Computed values

compound & system & functional & remark & result \\
\hline
α-cristobalite SiO2(101) with 4.9 Q³ silanols/nm² & O atom (in C4H9Cl2HfO; bonded to C and Hf; accepting an H bond from O) of the adsorbed product of the step O-HfCl3* + tBuOH → O-HfCl2(OtBu)* + HCl (earlier: HfCl4 binds at O-H and loses Cl as HCl), θ = 0.61 nm⁻² & r²SCAN on r²SCAN+rVV10 geometries & the product may have lower forms & ground-state Bader charge of O -1.18 e; net Bader charge of the core-ionized oxygen atom, core-hole charge included -0.70 e; number of electrons gained by the adsorbate on core-hole formation from Bader analysis, which overestimates the charge transfer 0.16 \\
a-InGaZnO4 & O atom (bonded to 4 In; 3.64 Å from the defect) at an O vacancy (charge +2; the missing O was bonded to 1 In, 1 Ga and 1 Zn; nearest metals In at 2.1 Å, Ga at 2.3 Å, Zn at 2.4 Å, In at 3.0 Å and In at 3.4 Å) & LAK on r²SCAN geometries & such values missed their lab check; a learned potential made the glass & nuclear quadrupole coupling constant C_Q of ¹⁷O -2.90 MHz \\